First-principles data

According to r2SCAN meta-GGA, Ga3Al2B3P8 [P222] has a computed maximum gap around the Fermi energy of 1.060 eV and a computed electronic gap between occupied and empty levels of 1.060 eV.

At the r2SCAN+rVV10 level, a neutral Te-on-W antisite (site 2 of 2) in W2CrSe4Te2 [P3m1] (36-atom cell) (remark: doubtful) shows an average displacement of first-nearest-neighbor atoms away from the defect site of 0.157 Å and a largest host-atom relaxation distance of 0.251 Å.

According to SOGGA, ScPtNiGa(10-10) [P6_3mc] (14.4 Å thick layer) (remark: doubtful: it includes the strain energy of another functional's geometry) has a surface energy per unit area of 2.18 J/m2.

At the DFT (PBEsol) level, a (100) film of Au6AgIn2 (roughly 9 angstroms thick) shows a unit cell dimension a of 4.051 Å, a b-axis length of 8.877 Å, an average distance from each atom to its closest neighbor of 2.800 Å and a thickness between the outermost atoms of 7.612 Å.